When a neutral germanium vacancy defect (v_Ge) in Ge3Si3N8 in R3, no. 146 (28-atom cell) is calculated with LDA (remark: doubtful), the largest local spin magnetic moment μ_spin is 0.269 μ_B.

When the (001) face of hübnerite (manganese(II) tungstate) (5.0 Å film) is calculated with PBEsol, the largest local spin magnetic moment μ_spin is 4.324 μ_B.

When the (10-10) face of NiMgO2 in R-3m, no. 166 (3.5 Å film) is calculated with PBEsol+U, the largest local spin magnetic moment μ_spin is 1.699 μ_B.

When As substituting for S (site 7 of 7) in Sn4S7Se in Pm (1 in 14) is calculated with PBE+D3(BJ), the largest local spin magnetic moment μ_spin is 0.220 μ_B.

We ran PBEsol on the (001) surface of HoBi in Fm-3m (6.3 Å film) and found that its largest local spin magnetic moment μ_spin is 3.611 μ_B.

We ran PBE on the (110) face of TlMoCs2F6 in Fm-3m, no. 225 (13.5 Å film) and found that its largest local spin magnetic moment μ_spin is 1.677 μ_B.

We ran r2SCAN on neutral antisite magnesium on the praseodymium sublattice (Mg_Pr) in cubic Laves phase PrMg2 (24-atom cell) and found that its largest local spin magnetic moment μ_spin is 2.496 μ_B.

When the (100) surface of GdCuAs2 in P4/nmm (5.9 Å film) is calculated with PBE, the largest local spin magnetic moment μ_spin is 6.931 μ_B.

When a sheet of TiPS3 in R-3 (3 layers) is calculated with optB86b-vdW (remark: doubtful), the largest local spin magnetic moment μ_spin is 0.544 μ_B.

When a neutral germanium vacancy defect (v_Ge) in SnGeO4 in Cmmm, no. 65 (24-atom cell) is calculated with PBEsol, the largest local spin magnetic moment μ_spin is 0.472 μ_B.

When NiClI in R3m, no. 160 is calculated with SCAN, the largest local spin magnetic moment μ_spin is 1.526 μ_B.

We ran PBEsol on N substituting for O in α-quartz SiO2 in P3221 (16.7% N) (remark: doubtful) and found that its largest local spin magnetic moment μ_spin is 0.514 μ_B.

We ran PBEsol on NbTiHf2O8 in I-4m2, no. 119 and found that its largest local spin magnetic moment μ_spin is 0.459 μ_B.

When the (110) face of NiVSi in F-43m, no. 216 (3.8 Å film) is calculated with AM05, the largest local spin magnetic moment μ_spin is 1.042 μ_B.

When TiZrNb2O8 in I4/mmm, no. 139 is calculated with r2SCAN, the largest local spin magnetic moment μ_spin is 0.779 μ_B.

When AlFeBi2O6 in R3, no. 146 is calculated with PBEsol, the largest local spin magnetic moment μ_spin is 3.950 μ_B.

We ran r2SCAN on a neutral Si vacancy (site 1 of 2) in Si3GeO8 in C2 (24-atom cell) (remark: doubtful) and found that its largest local spin magnetic moment μ_spin is 0.855 μ_B.

When a cadmium substitutional on lithium (Cd_Li) (site 2 of 5) in CuLi5Cl6 in P3m1, no. 156 (1 in 15) is calculated with PBE, the largest local spin magnetic moment μ_spin is 0.236 μ_B.

We ran LDA on a two-dimensional (2D) nanosheet of NiIBr and found that its largest local spin magnetic moment μ_spin is 1.179 μ_B.

When a (11-20)-oriented film of Ce2NAs (about 8 Å thick (on the ordered crystal's own axes), with Y for the outermost Ce) is calculated with PBEsol, the largest local spin magnetic moment μ_spin is 0.458 μ_B.

When the (010) face of lithium cuprate in Immm, no. 71 (5.6 Å film) is calculated with PBE (remark: doubtful), the largest local spin magnetic moment μ_spin is 0.562 μ_B.

We ran HSE06 on the (0001) face of nickel sesquioxide in R-3c, no. 167 (4.4 Å film) and found that its largest local spin magnetic moment μ_spin is 1.554 μ_B.

We ran LAK on neutral carbon at an interstitial site (C_i) in TlMo3Te3 in P63/m, no. 176 (28-atom cell) and found that its largest local spin magnetic moment μ_spin is 0.218 μ_B.

When a two-dimensional (2D) nanosheet of CdCl2-type cobalt(II) chloride in R-3m, no. 166 (4 layers) is calculated with vdW-DF-cx, the largest local spin magnetic moment μ_spin is 2.459 μ_B.

We ran PBE on a niobium substitutional on zirconium (Nb_Zr) in zirconium dioxide in Ccce, no. 68 (under +1.5% of biaxial strain in the (110) plane, 1 in 8) (remark: doubtful) and found that its largest local spin magnetic moment μ_spin is 0.459 μ_B.

When CuInF4 in Cmmm is calculated with r2SCAN, the largest local spin magnetic moment μ_spin is 0.162 μ_B.

We ran PBEsol on the (100) face of Fe2BaOS2 in Pmmn, no. 59 (5.8 Å film) and found that its largest local spin magnetic moment μ_spin is 2.520 μ_B.

When a selenium substitutional on iodine (Se_I) in RbCs3Br2I2 in R-3m, no. 166 (1 in 8) is calculated with PBEsol (remark: doubtful), the largest local spin magnetic moment μ_spin is 0.782 μ_B.

We ran LDA on the (11-20) face of CrNaSe2 in R-3m, no. 166 (3.7 Å film) and found that its largest local spin magnetic moment μ_spin is 2.800 μ_B.

We ran RPBE on MnLi6Cl8 in Fm-3m, no. 225 and found that its largest local spin magnetic moment μ_spin is 4.351 μ_B.

We ran r²SCAN+rVV10 on a two-dimensional (2D) nanosheet of MnC2O6 in P21/c, no. 14 (2 layers) and found that its largest local spin magnetic moment μ_spin is 3.032 μ_B.

When the (0001) face of iron(III) oxide in R-3c, no. 167 (8.9 Å film) is calculated with HSEsol, the largest local spin magnetic moment μ_spin is 3.920 μ_B.